Formula; System; Method; Remark; Result
non-crystalline Ga2O3; "Ga atom (bonded to 4 O; 3.28 Å from the defect) at an O vacancy holding one H (charge -1; as H on metal; the missing O was bonded to 3 Ga; nearest metals Ga at 1.1 Å, Ga at 1.6 Å, Ga at 2.5 Å, Ga at 3.1 Å and Ga at 3.4 Å)"; LAK on r²SCAN geometries; "such values missed their lab check; a learned potential made the glass; metals trap two of the electrons, and in HSE06 such forms are almost never as stable as charge +1"; C_Q(⁷¹Ga) 23.1 MHz
a-InGaZnO4 (cooling rate 270 K/ps); "Ga atom (bonded to 5 O; 2.28 Å from the defect) at interstitial H (charge -1; as a hydroxyl; nearest metals Zn at 2.1 Å, Ga at 2.3 Å, Ga at 2.5 Å, In at 2.9 Å and In at 3.2 Å)"; HSE06 on r²SCAN geometries; "such values missed their lab check; a learned potential made the glass; metals trap two of the electrons, and in HSE06 such forms are almost never as stable as charge +1; includes a lasting rearrangement of the glass"; C_Q(⁷¹Ga) 19.5 MHz
amorphous In-Ga-Zn-O (In:Ga:Zn = 2:1:1); "Ga atom (bonded to 4 O; 2.43 Å from the defect) at an O vacancy holding one H (charge +1; as H on metal; the missing O was bonded to 1 In and 2 Ga; nearest metals In at 1.9 Å, Ga at 2.4 Å, Ga at 2.7 Å, Zn at 3.2 Å and Zn at 3.3 Å)"; HSE06 on r²SCAN geometries; "such values missed their lab check; a learned potential made the glass"; C_Q(⁷¹Ga) 31.5 MHz
amorphous In-Ga-Zn-O (In:Ga:Zn = 1:2:1); Ga atom (bonded to 5 O at 1.85 to 2.04 Å) (the lower in coupling of 2 such), quenched, defect-free, sample ID 2; LAK on r²SCAN geometries; "such values missed their lab check; a learned potential made the glass"; C_Q(⁷¹Ga) -5.0 MHz
amorphous In-Ga-Zn-O (In:Ga:Zn = 2:2:1); Ga atom (bonded to 5 O at 1.88 to 1.98 Å), quenched, defect-free, sample ID 3; r²SCAN; "such values missed their lab check; a learned potential made the glass"; "C_Q(⁷¹Ga) -8.2 MHz; electric-field-gradient (EFG) asymmetry η 0.76"
amorphous In-Ga-Zn-O (In:Ga:Zn = 1:3:2); Ga atom (bonded to 5 O at 1.87 to 2.22 Å), quenched, defect-free, sample ID 2; r²SCAN; "such values missed their lab check; a learned potential made the glass"; "C_Q(⁷¹Ga) 38.8 MHz; electric-field-gradient (EFG) asymmetry η 0.30"